Simulation summary

bare Ru(0001) surface, reaction SiC4H10* + SiC4H9* + H* → Si2C4H11* + C4H9* at a full inhibitor layer of butylsilane (bound by SiH3(nBu) → SiC4H10* + H2; 6.3 per nm²), cell footprint 1.57 nm² | transition-state theory on optB88-vdW//r2SCAN+rVV10 (remark: r2SCAN+rVV10 missed its lab check on layers' densities and losses; the products may lie far above their lowest places; with estimated vibrations) | log10 of the rate constant of the reverse reaction in s⁻¹ at 250 °C: 8.8
clean (100) surface of TiN, reaction Mo(cht)(CO)3 → Mo(cht)(CO)2* + CO* (and then CO leaves to the gas; Mo(cht)(CO)3 = tricarbonyl(cycloheptatriene)molybdenum) at a full inhibitor layer of pyridine (bound by pyridine → C5H4N* + ½ H2; 4.5 per nm²), less one molecule per cell,, 1.78 nm² periodic slab, gas held at 10 Pa | transition-state theory on optB88-vdW//r2SCAN+rVV10 (remark: not checked against measurements; a spectator ligand has slipped on or left its metal; an unconfirmed saddle; with estimated vibrations) | log10 of the rate constant of the reverse reaction in s⁻¹ at 250 °C: 8.6 | log10 of the probability of reaction per gas-surface collision at 250 °C: -17.8
a-HfO2 (6.7 OH/nm²), reaction Hf(NMe2)4 → HfC8H24N4(H)* (in which the surface's O-H bond parts, with what it took from the surface in brackets; Hf(NMe2)4 = tetrakis(dimethylamido)hafnium) at a full inhibitor layer of butyl(dimethylamino)dimethylsilane (bound by SiMe2(nBu)(NMe2) + H* → SiC6H15* + C2H7N; 2.5 per nm²), 1.19 nm² periodic slab, gas held at 10 Pa | transition-state theory on optB88-vdW//r2SCAN+rVV10 (remark: not checked against measurements; a product has no bond to the surface, and might desorb; one patch of a glass that a learned potential made; with estimated vibrations) | log10 of the rate constant of the reverse reaction in s⁻¹ at 250 °C: 9.2
bare W(110), reaction C6H6N* + NH3 → aniline + NH2* at a full inhibitor layer of aniline (bound by aniline → C6H6N* + ½ H2; 2.7 per nm²), 1.48 nm² cell, gas at 10 Pa | transition-state theory on optB88-vdW//r2SCAN+rVV10 (remark: r2SCAN+rVV10 missed its lab check on layers' densities and losses) | log10 of the rate constant of the reverse reaction in s⁻¹ at 250 °C: 12.8 | E_A (Arrhenius) for volatile product desorption at 250 °C: 0.85 eV | log10(k_des/s⁻¹) of the gaseous product at 250 °C: 11.4 | log10 of the probability of reaction per gas-surface collision at 250 °C: -9.5